Calculated properties

Mg$_{3}$Cd$_{2}$ZnS$_{6}$ in P$\bar{4}$m2, no. 115 by SCAN+rVV10 (remark: doubtful: it includes the strain energy of another functional's geometry) => ΔH$_{f}$ -1.26 eV atom⁻¹
CaIn$_{2}$Ga$_{2}$ in P$\bar{3}$m1, no. 164 by DFT-HSE06 (remark: doubtful: it includes the strain energy of another functional's geometry) => ΔH$_{f}$ -0.21 eV atom⁻¹